Calculated properties

Task: estimate the r²SCAN result for Sc2Pt2In intermetallic (P4/mbm, #127).
Answer: lattice parameter along the a axis 7.548 Å and c 3.342 Å

Task: estimate the HSE result for Nb2Co2SiGe (P-4m2).
Answer: Debye characteristic temperature from elastic data 536.3 K

Q: What does PET-OMat-S (machine-learned potential) give for Sc5RhAu4 intermetallic (P4/mmm, #123)?
A: The cell volume per atom is 19.1 A^3/atom.

Q: What does HSE give for a neutral La vacancy defect (Vac_La) in LaYPd2 intermetallic (P4/mmm, #123) (supercell of 32 atoms)?
A: The density of electronic states g(E) within roughly 0.4 eV on either side of the Fermi level is 0.564 states/eV per atom.

Q: What does GGA-PBEsol give for a neutral Cu interstitial (Cu_i) in yttrium copper phosphide YCu3P2 (P-1, #2) (24-atom simulation cell, with respect to the elemental phases)?
A: The defect formation energy is 2.19 eV.

Task: estimate the TM result for As1 Ru1 Sb1 (P21/c, #14) (remark: doubtful: it includes the strain energy of another functional's geometry).
Answer: formation energy per atom -0.37 eV atom⁻¹

Q: What does r²SCAN give for a Zn dopant on a Mg site (Zn_Mg) in Mg2MnRh3 intermetallic (P4/mmm, #123) (on 1 of 8 sublattice sites)?
A: The lattice parameter along the a axis is 3.054 Å, the c is 9.204 Å, the ⟨d_NN⟩ (dopant site, 14-fold coordination) is 2.813 Å and the volume change per atom is -0.976 %.

Task: estimate the r2SCAN+D3(BJ) result for a neutral Se-on-S antisite defect (Se_S) (site 2 of 6) in Mo3 S6 Se2 V1 (Pm, #6) (supercell of 24 atoms).
Answer: mean radial shift ⟨Δr⟩ of the defect's first neighbours (negative if inward) 0.024 Å and largest atomic shift in the host crystal 0.038 Å

Task: estimate the r²SCAN result for a (110)-oriented surface of sodium lead iridium hydride NaPbIrH6 (F-43m, #216) (5.2 Å thick).
Answer: electron affinity χ 2.48 eV

Task: estimate the MS2 result for a neutral Hf vacancy defect (Vac_Hf) in Y2HfRh2 intermetallic (P4/mbm, #127) (30-atom simulation cell, with respect to the elemental phases) (remark: doubtful: it includes the strain energy of another functional's geometry).
Answer: defect formation energy 1.94 eV

Q: What does HSE give for a neutral Ti-on-In antisite defect (Ti_In) in hafnium titanium indium nitride Hf2TiInN (P4/mmm, #123) (30-atom simulation cell, with respect to the elemental phases) (remark: doubtful: it includes the strain energy of another functional's geometry)?
A: The defect formation energy is -0.18 eV.

Task: estimate the PET-OMAD-S (machine-learned potential) result for Nb3W2Mo3 (P-1) (remark: without LO-TO splitting).
Answer: top zone-centre optical mode 258 1/cm